Computed values

formula & space group & method & minimum optical phonon frequency at q = 0 [cm^-1] \\
\hline
MgMnF$_5$ (magnesium manganese fluoride) & C2/c, #15 & r²SCAN+U & -64 \\
Gd2MoO6 & C2/c & r²SCAN+U & 74 \\
ZnCo$_3$Fe$_8$O$_{16}$ (zinc cobalt iron oxide) & P$\bar{4}$m2, #115 & r²SCAN+U & 119 \\
Ca4MnSe5 & I-4 & r²SCAN+rVV10 & 59 \\